DFT results

With r2SCAN+U, we obtain for perovskite VScO3 (121) a ΔE_ads(CO) at a metal/metalloid cation site of -0.83 eV. Calculations on FeB-type CuY with r2SCAN yield an atomic volume of 22 Å³/atom. With r2SCAN+rVV10, we obtain for orthorhombic SnCu2Te2Se in Imm2 a ΔEf of -0.2 eV/atom. With a hydrogen-like model (on r2SCAN's band mass), we obtain for an interstitial sodium atom in anatase titanium dioxide in I41/amd (remark: a hydrogen-like estimate) a defect donor level below the conduction band edge of 0.00 eV and a deepest defect energy level (above the VBM or below the CBM, whichever is closer) of 0.00 eV. With r2SCAN+U, we obtain for Fe3O4 in Imma a density of 5.11 g/cm³. Experimentally, Fe3O4 (magnetite, Fd-3m) has a density of 5.17 g/cm³ (specific gravity). With r2SCAN+rVV10, we obtain for L21 SnFeRu2 (331) a workfunction of 4.4 eV. With r2SCAN, we obtain for an interstitial chlorine atom in monoclinic Ni2GeSi in P21/m (remark: sensitive to the k-mesh, with the framework broken) a binding energy of a single interstitial Cl atom of -3.84 eV. Calculations on tetragonal ZnAgCa2 (102) in P4/mmm with r2SCAN+rVV10 yield a surface energy σ of 0.8 J m-2. Calculations on Mg7In5 in C2/m with r2SCAN yield an elongation of the equilibrium crystal habit of 1.12, a flatness of the equilibrium crystal habit of 1.07, a fractional area of the dominant set of symmetry-equivalent faces on the Wulff polyhedron of 33 %, a weighted surface energy of the Wulff shape of 0.511 J m-2, a formation energy of a 5 nm nanoparticle of 0.011 eV/atom and a sphericity Ψ of the equilibrium particle shape of 0.91. Calculations on MnNi3Ge2 in P21/m with r2SCAN yield a compression modulus of 144 GPa. With r2SCAN+U, we obtain for MgZnNiMnTi4O12 in P1 a density of 4.68 g/cm³ and an energy relative to the most stable decomposition products of 12 meV atom⁻¹. With r2SCAN, we obtain for magnesium metagermanate ilmenite a hydrogenic donor ionization energy ED of 60.8 meV, an orbit radius of a donor electron in the hydrogenic model of 11.5 Å and a static dielectric constant for point-charge screening of 10.2. With r2SCAN, we obtain for orthorhombic BeGeN2 in Pmc21 an atomic volume of 9 Å³/atom. Calculations on tetragonal SnLaO in P4/nmm with r2SCAN yield a G of 28 GPa and a Young's modulus of 75 GPa. Calculations on monoclinic Pt4Mg7Ca3 (20-1) in C2/m with r2SCAN yield a surface energy σ of 0.9 J m-2. Calculations on tetragonal Sn4CaTe5 in I4/mmm with r2SCAN+rVV10 yield an atomic volume of 32 Å³/atom. With r2SCAN, we obtain for cubic AlTcZr2 (311) in Fm-3m a workfunction of 3.4 eV. Calculations on orthorhombic Sc4TeS2 (130) in Cmcm with r2SCAN+rVV10 yield a workfunction of 3.1 eV. Calculations on the (100) surface of V6GaSn in Pm-3 with r2SCAN yield a r2SCAN molecular adsorption energy of NH3 of -1.21 eV. With HSE06, we obtain for trigonal Ba3Si6O9N4 in P3 a total magnetic moment per atom of 0.0 μ_B/atom. Calculations on tetragonal platinum(II) sulfide (120) in P42/m with r2SCAN+rVV10 (remark: may be polar) yield a surface energy σ of 1.4 J m-2. With r2SCAN, we obtain for Ca2Pd3 in Cmce a ΔEf of -0.7 eV/atom. Calculations on Ag6ZnSn in Amm2 with r2SCAN yield a total magnetic moment per atom of 0.0 μ_B/atom. Calculations on cubic ZnIrNb in F-43m with r2SCAN yield a total magnetic moment per atom of 0.4 μ_B/atom.